Calculated properties

Crystal & Functional & Favoured charge state q for E$_{F}$ in the middle of the gap [e] & Highest thermodynamically stable charge state [e] & Most negative thermodynamically stable charge [e] \\
\hline
vanadium-substituted Mo site in free-standing monolayer 2H-MoS$_{2}$ & dielectric-dependent range-separated hybrid r2SCAN & -1 & 1 & -1 \\